[r²SCAN molecular dynamics] disilicon dinitride oxide (Si2N2O), primary knock-on nitrogen atom, Si2N2O-type structure (a > b > c), 3 Si neighbours, 200 atoms, 0 K, knock-on launched ≈3° from [100], 59° off the nearest bonded-neighbour direction, 1.1 Å impact parameter with the O atom 2.5 Å ahead: farthest excursion of the struck atom (after a recoil of 11.9 eV) = 1.65 Å, farthest excursion of the struck atom (after a recoil of 14.3 eV) = 1.93 Å, farthest excursion of the struck atom (after a recoil of 17.2 eV) = 3.32 Å, farthest excursion of the struck atom (after a recoil of 18.8 eV) = 5.00 Å, farthest excursion of the struck atom (after a recoil of 20.6 eV) = 5.32 Å
[r²SCAN molecular dynamics] gallium phosphide (GaP) (F-43m), primary knock-on phosphorus atom, PKA bonded to 4 Ga, 144-atom supercell, T = 0 K, recoil about 3° off [-1-1-1] and 3° from the direction to a bonded neighbor, impact parameter 0.1 Å with the Ga atom 2.4 Å ahead: farthest excursion of the struck atom (after a recoil of 6.91 eV) = 1.35 Å, farthest excursion of the struck atom (after a recoil of 8.29 eV) = 1.53 Å, farthest excursion of the struck atom (after a recoil of 9.95 eV) = 1.67 Å, farthest excursion of the struck atom (after a recoil of 11.9 eV) = 1.79 Å
[r²SCAN molecular dynamics] BN (F-43m), recoiling N atom, bonded to 4 B, 184-atom cell at 0 K, kicked about 3° off [111], 68° from pointing at a bonded neighbour, on a line that passes 0.2 Å from the B atom 4.7 Å ahead: farthest excursion of the struck atom (after a recoil of 32.6 eV) = 2.68 Å, farthest excursion of the struck atom (after a recoil of 35.7 eV) = 3.21 Å
[r²SCAN molecular dynamics] gallium antimonide (GaSb) (F-43m), primary knock-on antimony atom, primary knock-on atom with 4 bonds to Ga, directed along [0.17 -1 0.01], 48° from head-on with a bonded neighbor, aimed 1.8 Å wide of the Ga atom 4.8 Å ahead, 144-atom system at 0 K: farthest excursion of the struck atom (after a recoil of 17.2 eV) = 5.77 Å, farthest excursion of the struck atom (after a recoil of 18.8 eV) = 6.15 Å, farthest excursion of the struck atom (after a recoil of 20.6 eV) = 6.57 Å